Computed values

With r²SCAN, we obtain for an O atom (bonded to 1 In and 2 Ga; 2.76 Å from the defect) at an O vacancy holding one H (charge -1; as H on metal; the missing O was bonded to 1 In, 1 Ga and 1 Zn; nearest metals Ga at 1.7 Å, Zn at 1.9 Å, Zn at 2.9 Å, In at 3.2 Å and In at 3.6 Å) in amorphous InGaZnO4 of low density (5.24 g/cm³) (remark: such values missed their lab check; a learned potential made the glass; it may ionize in a larger cell; metals trap two of the electrons, and in HSE06 such forms are almost never as stable as charge +1) a ¹⁷O quadrupolar coupling constant C_Q of 5.30 MHz and a quadrupolar asymmetry of 0.68.